First-principles data

rev-vdW-DF2 predicts that pseudomorphic Ru on clean TaC(100) (remark: the same calculation in r2SCAN+rVV10 missed its lab check on wetting) has an energy per atom to add monolayer 1 from the unstrained bulk metal (negative if it wets) of 1.05 eV, an energy per atom to add monolayer 2 from the unstrained bulk metal of 0.53 eV, an energy per atom to add monolayer 3 from the unstrained bulk metal of 0.31 eV, a change in surface energy from the first monolayer, against the bulk metal of 1.70 J/m² and a binding energy per atom of the first monolayer against free atoms (positive if bound) of 6.11 eV.